K2NiF4-type Ca2SiO4, +2% (100) biaxial strain; rev-vdW-DF2; strain energy 8.069 meV per atom; mean in-plane normal stress in the tension-positive convention 5.787 GPa
AlTa (P63/mmc); MACE-MPA-0 (machine-learned potential); cell volume per atom 17.0 Å^3/atom
SbGaSSe2 (R3m); r²SCAN+D3(BJ); cell volume per atom 25.6 Å^3/atom
Al3Ni2 (I4/mmm); rSCAN (remark: doubtful: it includes the strain energy of another functional's geometry); E_f -0.53 eV/atom [measured: Al3Ni2 (P-3m1): formation enthalpy = -67.5 kcal/mol (298 K)]